{"compound": "PdRhTi4", "space_group": "P4/mmm", "system": "-1% biaxial strain in the (001) plane", "method": "HSE06 hybrid DFT", "remark": "without LO-TO splitting", "highest phonon wavenumber at q = 0 (without LO–TO splitting) [cm⁻¹]": 342}
{"compound": "CoCu5", "space_group": "P4/mmm", "system": "+1.5% uniaxial strain along [001]", "method": "PBEsol+DMFT", "largest persistent d-electron local moment in the paramagnet [μB]": 1.172, "maximum instantaneous local moment of a d shell [μB]": 1.677, "mass enhancement factor": 3.067}
{"compound": "wurtzite-derived Mg2SbN3", "space_group": "Cmc21", "method": "DFT (PBEsol)", "remark": "without LO-TO splitting", "highest phonon wavenumber at q = 0 (without LO–TO splitting) [cm⁻¹]": 731}
{"compound": "IrMoV2", "space_group": "Fm-3m", "method": "HSE06 hybrid DFT", "remark": "doubtful", "mean magnitude of the group velocity on the Fermi surface [10⁵ m/s]": 3.342}